DFT results

Task: estimate the r²SCAN with HSE06 band edges result for ZrGe2 on InAs(110) (remark: this method failed a lab check: a barrier's change between two contacts on one III–V crystal; this method failed a lab check: a barrier's change between two nitrides or other such compounds on Si or Ge).
Answer: n-type Schottky barrier -0.42 eV and p-type Schottky barrier 0.66 eV

Task: estimate the r²SCAN+rVV10 result for P42/n Nb3Si(100) on P4/mbm Hf3Si2(100).
Answer: work of separation 4.03 J/m², shortest distance across the interface 2.54 Å and contact potential Vc 0.24 eV

Q: What does r²SCAN+rVV10 with HSE06 band edges give for the Ir(111)–ZrSiO4(100) (zircon structure) interface?
A: The n-type Schottky barrier is 2.54 eV.

Q: What does r²SCAN+rVV10 give for the Nb(110)–MgAl2O4(001) (spinel structure) interface?
A: The interfacial distance is 2.39 Å.

Q: What does r²SCAN+rVV10 give for the Ru(0001)–Ti-ended Ti5Si3(0001) (Mn5Si3 structure) interface?
A: The interfacial distance is 0.96 Å.

Q: What does HSE06 give for W in place of Ti at the interface of C49-TiSi2(010) on Si(001) (1.69×10¹⁴ per cm²) (remark: the contact is strongly strained; an idealized interface; the same calculation in r2SCAN failed its lab check)?
A: The substitutional impurity energy on the Ti site in the second atomic layer of C49-TiSi2, relative to the main interface site is 0.00 eV and the site energy of the impurity at a bulk Ti lattice site in C49-TiSi2 with respect to the main interface site is 0.93 eV.

Task: estimate the r²SCAN with HSE06 band edges result for MgAg/ZnO(10-10) (remark: this method failed its lab check).
Answer: n-type Schottky barrier -0.04 eV and p-type Schottky barrier 2.54 eV

Q: What does r²SCAN+rVV10 give for PtSi(100) deposited on W2C(101)?
A: The work of separation is 4.23 J/m², the shortest distance across the interface is 2.50 Å and the contact potential Vc is 0.85 eV.